First-principles data

filled skutterudite BaGe$_{12}$Pt$_4$, Zn substitutional on Pt (ZnPt), 1 of 8 replaced
functional: DFT-PBEsol
DOS within ~0.4 eV of E$_F$: 0.457 states/eV per atom

LaO$_3$Y(0001) slab in R$\bar{3}$, rhombohedral, 10.2-Å-thick slab
functional: DFT-r2SCAN
VBM depth below vacuum: 2.87 eV

Ag$_6$Mg$_8$Sn in R$\bar{3}$, rhombohedral
functional: MACE-MPA-0 (machine-learned potential)
remark: without LO-TO splitting
highest-frequency Γ mode without LO–TO splitting: 244 1/cm

Co$_6$Sn$_6$Ti in P6/mmm, hexagonal
functional: SevenNet-0 (machine-learned potential)
formation energy per atom: -0.13 eV atom⁻¹

Ge$_5$Se$_5$SnTe in P3m1, trigonal, In substitutional on Sn (InSn), 1 of 4 replaced
functional: DFT (LDA)
remark: doubtful: it includes the strain energy of another functional's geometry
substitution energy: 0.12 eV

MgZn5S5Se in Pm, neutral S vacancy (site 2 of 5), 24-atom cell
functional: DFT-HSE06
calculated largest energy gap near the Fermi level: 2.145 eV
calculated energy of the lowest unoccupied state relative to the highest occupied state: 2.145 eV

In3AlN4 in Pmm2, neutral Al vacancy, 32-atom cell, from the pure elements
functional: DFT-HSE06
remark: doubtful: it includes the strain energy of another functional's geometry
defect formation enthalpy ΔH$_f$: 9.26 eV

PtSnTa$_6$ in Pm$\bar{3}$, cubic, neutral vacancy on the Pt sublattice (VPt), 32-atom supercell, referenced to the pure elements
functional: SevenNet-0 (machine-learned potential)
defect formation enthalpy ΔH$_f$: 4.17 eV

Br$_4$MoO in I4, tetragonal, neutral vacancy on the O sublattice (VO), 30-atom supercell, referenced to the pure elements
functional: DFT (LDA)
remark: doubtful: it includes the strain energy of another functional's geometry
defect formation enthalpy ΔH$_f$: 3.41 eV

FeMnSi$_4$ in P4/mmm, tetragonal, Ga substitutional on Si (GaSi) (next to 4 Mn and 1 Si), 1 of 36 replaced
functional: DFT-HSE06
DOS within ~0.4 eV of E$_F$: 0.075 states/eV per atom
spin polarisation near the Fermi level: 3.36 %
net magnetic moment of the simulation cell (spin only): 6.904 μ_B
largest single-site spin moment (m$_{max}$): 1.318 μ_B

Sc$_5$Se$_4$Si, (100)-oriented slab, roughly 9 Å in thickness, a {310} face of the cubic parent, outermost selenium substituted with tellurium
functional: DFT-HSE06
remark: doubtful
workfunction: 3.31 eV

Al$_7$As$_2$Sb$_5$ in P1, triclinic, neutral antisite As on the Sb sublattice (AsSb) (site 2 of 5), 42-atom supercell
functional: r2SCAN+D3(BJ)-ATM
calculated largest energy gap near the Fermi level: 0.844 eV
calculated energy of the lowest unoccupied state relative to the highest occupied state: 0.844 eV

galena (PbS) in Fm-3m, W substituting for Pb, 1 in 16
functional: r2SCAN+rVV10
substitution energy: 3.35 eV

AlGaSeSTe in Cc
functional: SevenNet-0 (machine-learned potential)
K$_0$: 19 GPa

AuPt$_3$Si$_4$Sr$_2$ in P$\bar{4}$m2, tetragonal, Hg substitutional on Au (HgAu), 1 of 4 replaced
functional: AM05
DOS within ~0.4 eV of E$_F$: 0.417 states/eV per atom

Po(311) slab in Pm$\bar{3}$m, cubic, 5.0-Å-thick slab
functional: DFT-r2SCAN
E$_{surf}$: 0.30 J/m²

Mo$_2$SSe$_2$Te in Cm, monoclinic, nanosheet, 1 monolayer
functional: DFT (LDA)
remark: doubtful
VBM depth below vacuum: 5.23 eV

As$_2$Ga$_6$P$_3$Sb in Cm, monoclinic, Ge substitutional on As (GeAs) (site 2 of 2), 1 of 6 replaced
functional: DFT-PBEsol
substitution energy: 0.92 eV

CdIn4Sb4Se in Cm, neutral Sb vacancy (site 1 of 4), 30-atom cell, from the pure elements
functional: DFT-PBEsol
defect formation enthalpy ΔH$_f$: 2.10 eV

Al$_4$CoGe$_2$Y$_2$, (001)-oriented slab, thickness ≈ 10 Å, indices referred to the ordered cell, Sc substituted for the outermost Y
functional: DFT-PBEsol
mean nearest-neighbour (NN) spacing: 2.605 Å
separation of the outermost nuclei along the surface normal: 6.533 Å
nearest-neighbor distance between a substituted site and the rest of the film: 2.847 Å

α-quartz GeO$_2$, Cd substitutional on Ge (CdGe), 16.7% Cd-doped
functional: CAM-B3LYP
calculated energy of the lowest unoccupied state relative to the highest occupied state: 4.778 eV
net magnetic moment of the simulation cell (spin only): 2 μ_B
largest single-site spin moment (m$_{max}$): 0.562 μ_B

Ni$_2$Ti$_{13}$ in P$\bar{1}$, triclinic
functional: r2SCAN+rVV10
DOS within ~0.4 eV of E$_F$: 1.165 states/eV per atom

CaSbSc in P4/nmm, tetragonal, neutral vacancy on the Sc sublattice (VSc), 24-atom supercell
functional: DFT-PBEsol
DOS within ~0.4 eV of E$_F$: 1.009 states/eV per atom

Li$_2$O$_6$RuSn(100) slab in Pnn2, orthorhombic, 9.8-Å-thick slab
functional: DFT-r2SCAN
E$_{vac}$ − E$_{CBM}$: 6.02 eV